Simulation summary

Crystal  Space group  System  Method  Remark  Result
Hf2TiC3  P-3m1  B_C (site 3 of 4), substituted fraction x = 1/24  r²SCAN+SOC  -  density of states within about 0.4 eV of the Fermi level 0.147 states/eV per atom
(10-10) MgSc3In2 surface  P-3m1  slab thickness = 12.9 Å  PBEsol  -  calculated band gap 0.00 eV
MnRh6SiAs3  P-6m2  -  r2SCAN  -  lattice constant a 7.207 Å; lattice constant c 3.601 Å
(110) IrNiO4 surface  I4_1md  slab thickness = 4.4 Å  PBEsol+DMFT  -  largest lasting moment of a d shell in the paramagnet 0.536 μB; largest instantaneous moment of a d shell 1.415 μB; mass enhancement of the quasiparticles 1.319
HfTa2Al2  P4/mbm  -  HSE06  -  calculated band gap 0.00 eV
Tl2Cu2GeTe4  Fmm2  V_Te^0 (site 2 of 2), pure-element reservoirs, 36-atom supercell  PBEsol  -  formation energy 1.29 eV
B3P2N  Cmcm  -  vdW-DF  doubtful: it includes the strain energy of another functional's geometry  energy of mixing from BN and BP in the P63/mmc structure 133.9 meV/atom
KMnVF6  P312  (11-20) surface, 10.9 Å film  HSE06  -  electron affinity 3.35 eV
(101) Sc5Ru4In surface  P4/mmm  slab thickness = 12.6 Å  vdW-DF2  doubtful: it includes the strain energy of another functional's geometry  surface energy 1.72 J/m²
half-Heusler ZrNiBi  -  Cu_Ni, substituted fraction x = 1/8  HSE06  doubtful: the cell may not be fully relaxed  density of states within about 0.4 eV of the Fermi level 0.479 states/eV per atom
Cu3AsS3Se  Cm  -  LDA  -  density of states within about 0.4 eV of the Fermi level 0.309 states/eV per atom
(110) SnGe5 surface  Cmc2_1  12.3 Å slab, dangling bonds saturated with H  LDA  doubtful: it includes the strain energy of another functional's geometry  surface energy relative to the bulk and H2 molecules 0.362 J/m²
Zr3Ti4NiSi8  Pm  V_Ti^0 (7-fold site), pure-element reservoirs, 32-atom supercell  r²SCAN+SOC  doubtful: it includes the strain energy of another functional's geometry  formation energy 3.44 eV
SrHN  Pnma  (010) surface, 9.7 Å film  vdW-DF-cx  -  ionization potential 2.95 eV
YNi2SiP  I4mm  (100) surface, 3.9 Å film  vdW-DF-cx  -  density of states within about 0.2 eV of the Fermi level 0.507 states/eV per atom
Ca2Ag  -  film, in (10-10) orientation,, thickness ~7 Å, La replacing the outermost Ca atoms  HSE06  -  work function 2.76 eV
(110) GaAl2P3 surface  C222_1  slab thickness = 5.2 Å  LDA  -  ionization potential 5.91 eV
MnGeTe3  R-3  freestanding sheet, 2-layer slab  LDA  -  net magnetic moment 0.71 μB per atom
TiIrCoSi  F-43m  -  r²SCAN+rVV10  not the ground state  calculated gap between filled and empty levels 0.198 eV
(11-20) BaZn2Al surface  R3m  slab thickness = 8.7 Å  r²SCAN+D4  doubtful: it includes the strain energy of another functional's geometry  surface energy 0.71 J/m²
Na2ZnPH  P21/m  (100) surface, 17.9 Å film  r2SCAN  -  surface energy 0.31 J/m²
(11-20) YAuSi surface  P-6m2  slab thickness = 10.7 Å  r2SCAN  -  mean distance to the nearest neighbour 2.634 Å; distance between the film's outermost nuclei 8.843 Å; shortest distance between two atoms 2.401 Å
Hf4C2SbTe  P-6m2  Mo substituting for Sb, 1 in 4  rMS-RPBEl  -  density of states within about 0.4 eV of the Fermi level 0.349 states/eV per atom
Zn2HfSnO6  P21/c  -  MACE-MPA-0 (machine-learned potential)  -  bulk modulus 177 GPa